Q: What does PET-MAD-S 1.6 (machine-learned potential) give for Fr2NaAlCl6 (Fm-3m)?
A: The longitudinal wave speed cL in a polycrystal is 3.244 km/s, the isotropic aggregate VS is 1.847 km/s and the elastic Debye temperature θD is 201.5 K.

Task: estimate the DFT (PBEsol) result for Zn₃BeSeS₃ (R3m, rhombohedral).
Answer: longitudinal wave speed cL in a polycrystal 5.528 km/s, isotropic aggregate VS 2.999 km/s and elastic Debye temperature θD 376.2 K

Task: estimate the DFT (r2SCAN) result for Al₂Pt₅Ni (I4/mmm, tetragonal).
Answer: longitudinal wave speed cL in a polycrystal 4.901 km/s, isotropic aggregate VS 2.614 km/s and elastic Debye temperature θD 358.9 K

Q: What does DFT (r2SCAN) give for NiCo₃Pt (Cm, monoclinic)?
A: The longitudinal wave speed cL in a polycrystal is 5.463 km/s, the isotropic aggregate VS is 2.925 km/s and the elastic Debye temperature θD is 425.7 K.

Task: estimate the MACE-MPA-0 (machine-learned potential) result for Bi₂Ni (Pa3̄, cubic).
Answer: longitudinal wave speed cL in a polycrystal 2.857 km/s, isotropic aggregate VS 1.397 km/s and elastic Debye temperature θD 162.3 K

Q: What does DFT (PBEsol) give for Ga₄Au₂AgCuO₈ (C2/m, monoclinic)?
A: The longitudinal wave speed cL in a polycrystal is 5.331 km/s, the isotropic aggregate VS is 2.622 km/s and the elastic Debye temperature θD is 386.4 K.

Q: What does DFT (PBEsol) give for Ag₃CuPt₆Ti₂ (Cm, monoclinic)?
A: The longitudinal wave speed cL in a polycrystal is 4.551 km/s, the isotropic aggregate VS is 2.285 km/s and the elastic Debye temperature θD is 309.6 K.

Q: What does DFT (PBEsol) give for ordered Zn₀.₅Cd₀.₅O₂ (P2₁/c, monoclinic)?
A: The longitudinal wave speed cL in a polycrystal is 5.780 km/s, the isotropic aggregate VS is 2.846 km/s and the elastic Debye temperature θD is 427.9 K.